Task: estimate the PBEsol result for a neutral hafnium monovacancy in MgZn2-type HfAl₂ (36-atom cell) (remark: doubtful: the average over energy may be far from the value at the Fermi level itself, and can even change the other way).
Answer: DOS near EF (about ±0.4 eV) 0.355 states/eV per atom

Q: What does PBEsol give for platinum on the silver site (site 2 of 4) in silver aluminum telluride (Pm, #6) (1 in 8)?
A: The unit cell dimension a is 7.414 angstrom, the lattice constant b is 7.776 angstrom, the c-axis length is 7.421 angstrom, the ⟨d⟩ from the doped site to its 5 NNs is 2.604 angstrom and the relative change in volume per atom is -0.827 %.